1. SrCaCu2 (Fm-3m): DFT-PBEsol K_0 38 GPa
2. CaInSnH (P3m1): PET-MAD-S 1.6 (machine-learned potential) K_0 39 GPa
3. ordered Cd0.8Zn0.2Te (#119): Stillinger-Weber (force field) K_0 45 GPa
4. RbKO (#216): DFT-PBEsol K_0 29 GPa